crystal, symmetry, system, functional, remark, result
(112̄0)-oriented Zr₄CSb₂As surface, P3̄m1, 3.6 Å slab, DFT (PBEsol), doubtful, density of states within about 0.2 eV of the Fermi level 0.443 states/eV per atom
Na₆CdGe₂, C2/m, -, PET-OMat-S (machine-learned potential), -, formation energy -0.11 eV/atom
(1 1 0)-oriented Zr₃NbCu₂ surface, P4/mmm, 9.3 Å slab, DFT (r2SCAN), -, surface energy 1.70 J/m2
In₂GaBSb₄, Pmm2, "Cd_In, site fraction 1/8", hybrid DFT (HSE06), doubtful: it includes the strain energy of another functional's geometry, substitution energy 0.49 eV
Hf2Rh, Fd-3m, -, WC, -, density of states within about 0.4 eV of the Fermi level 0.910 states/eV per atom
Ag₂HgGeO₂Te₂, C2, -, MACE-MPA-0 (machine-learned potential), -, bulk modulus 41 GPa
Cs₃PoSe, P6̄, "As_Po (site 2 of 2), site fraction 1/6", r2SCAN+D3(BJ), -, substitution energy 2.65 eV
SrPtH₄, Immm, "v_Pt[0], cell size N_atoms = 36", DFT (r2SCAN), -, calculated widest gap near the Fermi level 2.297 eV; calculated gap between filled and empty levels 0.000 eV
Ta₄WTiC₆, P3m1, -, r2SCAN+SOC, -, density of states within about 0.4 eV of the Fermi level 0.301 states/eV per atom
Ca2Ni4AlSi3, C222, "Sb substituting for Si (4-fold site), 1 in 9", hybrid DFT (HSE06), "doubtful: the cells may differ in a second way, such as a distortion that only some of them made, so their differences needn't come from the stated change", substitution energy -0.16 eV
Ti2Ta5, I4/mmm, "neutral Ti vacancy, 35-atom cell, Ta-rich", r2SCAN+D3(BJ), doubtful: the cell's symmetry or starting geometry may have kept it from a lower structure, formation energy 1.44 eV
(0 1 0)-oriented ordered HfZr₀.₅Ti₀.₅N surface, Amm2, 3.7 Å slab, r2SCAN+SOC, doubtful: it includes the strain energy of another functional's geometry, surface energy 2.44 J/m2